{"formula": "Sr2GeO4", "sg": "I4/mmm", "xc": "r2SCAN meta-GGA", "lattice thermal conductivity along the most conductive direction at room temperature (BTE, r2SCAN) [W/mK]": 10.28}